When the intermediate in the aqueous cleavage of the Ge-H bond of Ge(GeH3)3-H (a cluster model of germanium) by OH⁻ with N(CH3)4⁺ (3 further explicit waters, etchant at 1 mol/L, its parts already together, direct path with no adduct; at this point: with the bond broken and a new group on the center) is calculated with B3LYP-D4/C-PCM, the r(Ge–H_leaving) is 3.493 angstrom, the Ge–O distance to the incoming group is 1.834 angstrom and the bond angle between the newly attached and departing groups is 40 degrees.